{"compound": "Tc/Ir/Re(0001) surface (one Tc layer) with adsorbed oxygen", "method": "r2SCAN (VASP, free layers: 2, layers: 4)", "O adsorption energy at 1/4 ML [eV]": -3.97, "change in work function at 1/4 ML [eV]": -0.06}
{"compound": "oxygen on Ag(111) at +0.5% strain", "method": "BEEF-vdW (VASP, free layers: 2, k points: 12, layers: 4)", "O adsorption energy at 1/4 ML [eV]": -0.27, "change in work function at 1/4 ML [eV]": 1.24}
{"compound": "oxygen on a monolayer of Cu on Ag on Cu(111) at +7.5% strain", "method": "the mean of r2SCAN and BEEF-vdW", "remark": "a layer is far from its own lattice", "O adsorption energy at 1/4 ML [eV]": -2.04, "O adsorption energy from 1/4 to 1/2 ML [eV]": -1.02, "energy of swapping the top two layers under oxygen [eV/atom]": 0.64}
{"compound": "monolayer Rh/Au(111) surface with adsorbed oxygen", "method": "PET-MAD (a learned potential)", "O adsorption energy at 1/4 ML [eV]": -4.08, "O adsorption energy from 1/4 to 1/2 ML [eV]": -3.43, "O adsorption energy from 1/2 to 1 ML [eV]": -2.63, "upright O vibration at 1/4 ML [cm⁻¹]": 389}
{"compound": "O/Pd(1 ML)/Ir(111) (ε = +1%)", "method": "r2SCAN (our DFT code, free layers: 2, k points: 12, layers: 4)", "O adsorption energy at 1/4 ML [eV]": -1.22}
{"compound": "oxygen on Sc(0001) at +3% strain", "method": "RPA (GPAW, cutoff ev: 380)", "O adsorption energy at 1/4 ML [eV]": -6.66, "O adsorption energy from 1/4 to 1/2 ML [eV]": -6.68}
{"compound": "oxygen on a monolayer of Rh on Ir on Rh(111) at +1% strain", "method": "BEEF-vdW (VASP, free layers: 2, k points: 12, layers: 4)", "O adsorption energy at 1/4 ML [eV]": -1.82, "O adsorption energy from 1/4 to 1/2 ML [eV]": -1.43}
{"compound": "oxygen on a monolayer of Rh on Os(0001) at -1.3% strain", "method": "BEEF-vdW (VASP, free layers: 2, k points: 12, layers: 4, spin orbit: False)", "O adsorption energy at 1/4 ML [eV]": -1.72, "upright O vibration at 1/4 ML [cm⁻¹]": 460}
{"compound": "oxygen on a monolayer of Re on Pd(111) at -4.9% strain", "method": "the mean of r2SCAN and BEEF-vdW", "O adsorption energy at 1/4 ML [eV]": -3.19, "O adsorption energy from 1/4 to 1/2 ML [eV]": -3.00, "O adsorption energy from 1/2 to 1 ML [eV]": -2.68, "change in work function at 1/4 ML [eV]": 0.03, "upright O vibration at 1/4 ML [cm⁻¹]": 569, "energy of swapping the top two layers under oxygen [eV/atom]": 0.70}
{"compound": "oxygen on V(110) at +2% strain", "method": "the mean of r2SCAN and BEEF-vdW", "O adsorption energy at 1/4 ML [eV]": -5.22, "O adsorption energy from 1/4 to 1/2 ML [eV]": -4.64, "O adsorption energy from 1/2 to 1 ML [eV]": -3.78, "change in work function at 1/4 ML [eV]": -0.14, "upright O vibration at 1/4 ML [cm⁻¹]": 498, "energy of swapping the top two layers under oxygen [eV/atom]": 0.00}
{"compound": "chemisorbed oxygen on Ru/Re(0001) capped with one monolayer of Re (+2% strain)", "method": "BEEF-vdW (VASP, free layers: 2, k points: 12, layers: 4)", "O adsorption energy at 1/4 ML [eV]": -3.52, "O adsorption energy from 1/4 to 1/2 ML [eV]": -3.41, "O adsorption energy from 1/2 to 1 ML [eV]": -3.08}
{"compound": "monolayer Pt/Rh(111) surface with adsorbed oxygen", "method": "the mean of r2SCAN and BEEF-vdW", "O adsorption energy at 1/4 ML [eV]": -0.60, "upright O vibration at 1/4 ML [cm⁻¹]": 467, "energy of swapping the top two layers under oxygen [eV/atom]": -0.37}
{"compound": "oxygen on a monolayer of Rh on Ag(111)", "method": "RPA (VASP)", "O adsorption energy at 1/4 ML [eV]": -2.68}
{"compound": "chemisorbed oxygen on Rh/Re(0001) capped with one monolayer of Re (-1% strain)", "method": "PET-MAD (a learned potential)", "O adsorption energy at 1/4 ML [eV]": -4.40, "O adsorption energy from 1/4 to 1/2 ML [eV]": -4.39, "O adsorption energy from 1/2 to 1 ML [eV]": -3.86, "upright O vibration at 1/4 ML [cm⁻¹]": 525}
{"compound": "oxygen chemisorbed on a one-atom-thick ruthenium overlayer on rhenium on the (0001) face of technetium at +2.2 percent strain", "method": "r2SCAN (our DFT code, free layers: 2, k points: 12, layers: 4)", "O adsorption energy at 1/4 ML [eV]": -3.22}
{"compound": "O-covered Re(0001) under a strain of +1%", "method": "r2SCAN (VASP, free layers: 2, k points: 12, layers: 4)", "O adsorption energy at 1/4 ML [eV]": -3.79}
{"compound": "O-covered Pt(111) under a strain of +2%", "method": "the mean of r2SCAN and BEEF-vdW", "O adsorption energy at 1/4 ML [eV]": -1.26, "O adsorption energy from 1/4 to 1/2 ML [eV]": -0.8, "O adsorption energy from 1/2 to 1 ML [eV]": 0.25, "change in work function at 1/4 ML [eV]": 0.16, "upright O vibration at 1/4 ML [cm⁻¹]": 434, "energy of swapping the top two layers under oxygen [eV/atom]": 0.00}
{"compound": "oxygen on a monolayer of Re on Pt(111)", "method": "the mean of r2SCAN and BEEF-vdW", "O adsorption energy at 1/4 ML [eV]": -3.56, "O adsorption energy from 1/4 to 1/2 ML [eV]": -3.36, "energy of swapping the top two layers under oxygen [eV/atom]": 0.56}
{"compound": "O-covered Au(111) under a strain of +2%", "method": "BEEF-vdW (VASP, free layers: 2, k points: 12, layers: 4, spin orbit: False)", "O adsorption energy at 1/4 ML [eV]": -0.03, "upright O vibration at 1/4 ML [cm⁻¹]": 329}
{"compound": "O-covered Ir(111) under a strain of +5%", "method": "r2SCAN (VASP)", "O adsorption energy at 1/4 ML [eV]": -1.76, "O adsorption energy from 1/4 to 1/2 ML [eV]": -1.50}
{"compound": "oxygen chemisorbed on a one-atom-thick palladium overlayer on rhodium on the (111) face of iridium at +1 percent strain", "method": "r2SCAN (our DFT code, four layers)", "O adsorption energy at 1/4 ML [eV]": -1.19, "upright O vibration at 1/4 ML [cm⁻¹]": 456}
{"compound": "O adsorbed on the Cr/V/Cr(110) sandwich structure", "method": "the mean of r2SCAN and BEEF-vdW", "remark": "a layer is far from its own lattice", "O adsorption energy at 1/4 ML [eV]": -4.65, "O adsorption energy from 1/4 to 1/2 ML [eV]": -3.78, "energy of swapping the top two layers under oxygen [eV/atom]": -0.23}
{"compound": "monolayer Mo/Re(0001) surface with adsorbed oxygen", "method": "BEEF-vdW (VASP, free layers: 2, k points: 12, layers: 4, spin orbit: False)", "O adsorption energy at 1/4 ML [eV]": -4.15, "upright O vibration at 1/4 ML [cm⁻¹]": 504}
{"compound": "oxygen on a monolayer of Co on Co on Cu(111) at -4% strain", "method": "the mean of r2SCAN and BEEF-vdW", "O adsorption energy at 1/4 ML [eV]": -2.42, "O adsorption energy from 1/4 to 1/2 ML [eV]": -1.62, "energy of swapping the top two layers under oxygen [eV/atom]": 0.00}
{"compound": "O/Ni(1 ML)/Pd(111) (ε = -1.5%)", "method": "PET-MAD (a learned potential)", "O adsorption energy at 1/4 ML [eV]": -4.39, "O adsorption energy from 1/4 to 1/2 ML [eV]": -3.77, "O adsorption energy from 1/2 to 1 ML [eV]": -2.40, "upright O vibration at 1/4 ML [cm⁻¹]": 430}
{"compound": "oxygen chemisorbed on a one-atom-thick iridium overlayer on ruthenium on the (111) face of rhodium at +2 percent strain", "method": "the mean of r2SCAN and BEEF-vdW", "O adsorption energy at 1/4 ML [eV]": -1.54, "change in work function at 1/4 ML [eV]": 0.16, "energy of swapping the top two layers under oxygen [eV/atom]": -0.33}
{"compound": "O/Al(1 ML)/Mo(110) (ε = +2%)", "method": "the mean of r2SCAN and BEEF-vdW", "O adsorption energy at 1/4 ML [eV]": -4.49, "upright O vibration at 1/4 ML [cm⁻¹]": 441, "energy of swapping the top two layers under oxygen [eV/atom]": 0.84}
{"compound": "chemisorbed oxygen on Mo/Tc(0001) capped with one monolayer of Tc (+7.5% strain)", "method": "the mean of r2SCAN and BEEF-vdW", "O adsorption energy at 1/4 ML [eV]": -4.04, "upright O vibration at 1/4 ML [cm⁻¹]": 440, "energy of swapping the top two layers under oxygen [eV/atom]": -0.21}
{"compound": "O-covered Zr(0001) under a strain of +1%", "method": "HSE06 (our DFT code, free layers: 2, k points: 12, layers: 4)", "O adsorption energy at 1/4 ML [eV]": -6.27, "change in work function at 1/4 ML [eV]": -0.30}
{"compound": "oxygen on a monolayer of Ag on Au on Ag(111)", "method": "the mean of r2SCAN and BEEF-vdW", "O adsorption energy at 1/4 ML [eV]": -0.45, "change in work function at 1/4 ML [eV]": 1.07, "energy of swapping the top two layers under oxygen [eV/atom]": 0.14}
{"compound": "oxygen on a monolayer of Tc on Os(0001)", "method": "r2SCAN (VASP, free layers: 2, k points: 12, layers: 6, spin orbit: False)", "O adsorption energy at 1/4 ML [eV]": -3.92, "upright O vibration at 1/4 ML [cm⁻¹]": 523}
{"compound": "oxygen on Pd(111)", "method": "the mean of r2SCAN and BEEF-vdW", "O adsorption energy at 1/4 ML [eV]": -1.40, "O adsorption energy from 1/4 to 1/2 ML [eV]": -0.63, "O adsorption energy from 1/2 to 1 ML [eV]": 0.65, "change in work function at 1/4 ML [eV]": 0.55, "upright O vibration at 1/4 ML [cm⁻¹]": 450, "energy of swapping the top two layers under oxygen [eV/atom]": 0.00}